First-principles data

Compound	System	Functional	Remark	Common logarithm of the defect's diffusion coefficient in cm² s⁻¹, charge state +1, 100 °C	Common logarithm of the defect's diffusion coefficient in cm² s⁻¹, charge state +1, 200 °C	Common logarithm of the defect's diffusion coefficient in cm² s⁻¹, charge state +1, 300 °C	Common logarithm of the defect's diffusion coefficient in cm² s⁻¹, charge state +1, 400 °C
interstitial H in amorphous In-Zn-O with an In/Zn atomic ratio of 1/3	S1 (153-atom structural model)	r2SCAN + transition-state theory	a learned potential made the glass; the activation energy is too high, to judge by measurements	-16.2	-13.1	-11.1	-9.7
interstitial H in amorphous In-Ga-O with an In/Ga atomic ratio of 2/1	S5 (180-atom structural model)	HISS + transition-state theory with r2SCAN prefactors	a learned potential made the glass; the activation energy is too high, to judge by measurements; the highest saddle's energy is only estimated	-18.3	-14.5	-12.1	-10.4